When the reaction F* + H* → HF (ligand's removal by adsorbed hydrogen; following HF → F* + H*) on clean (111) surface of Rh (A = 0.99 nm² per surface cell) is calculated with RPBE//r2SCAN+rVV10 (remark: not checked against measurements; its electronic state is in doubt; r2SCAN+rVV10's magnetism here may be an artefact), the net reaction energy to the desorbed, separated products is -0.13 eV, the reaction energy to the adsorbed products, before desorption is -0.05 eV and the ΔE_des of the gaseous product is -0.08 eV.